| Compound | Case | Functional | Remark | ²³Na Fermi contact term [MHz] | Anisotropic HFCC b for Na-23 (A_parallel = a + 2b) [MHz] |
|---|---|---|---|---|---|
| B4 zinc oxide | nitrogen-for-oxygen substitution paired with a sodium-for-zinc substitution (NO–NaZn), charge -1, spin 1/2, about C3v symmetry, nucleus: Na with 3 O at 2.16 to 2.17 Å and 1 N at 2.30 Å, part of the defect, 2.3 Å from the atom with the most spin | HSE06 | the isotropic part lacks core polarization | 38.7 | 9.03 |